Calculated properties

vapor-phase conversion of Al(CH3)2Cl and SiH(CH3)3 into AlH(CH3)2 and SiCl(CH3)3 by exchange of ligands by transition-state theory with Eckart tunneling on r²SCAN-D4//ωB97X-D3(BJ) (remark: not checked against measurements) => log10 k_HPL at 100 °C (k in cm³/molecule/s) -24.1, log10 k_HPL at 200 °C (k in cm³/molecule/s) -22.3, log10 k_HPL at 300 °C (k in cm³/molecule/s) -21.0, log10 k_HPL at 400 °C (k in cm³/molecule/s) -20.1